Computed values

We ran r2SCAN meta-GGA on CuIn2AsS2 [#119] and found that its magnetic moment is 0.00 μB per atom.
We ran HSE06 hybrid DFT on CsTmW2O8 [#15] (remark: 4f moments left out) and found that its magnetic moment is 0.00 μB per atom.
We ran r2SCAN meta-GGA on Hf6MnRu5 [Immm] and found that its magnetic moment is 0.00 μB per atom.
We ran GGA-PBEsol on Sc6Co5 [#139] (remark: the magnetic order is undecided) and found that its magnetic moment is 0.13 μB per atom.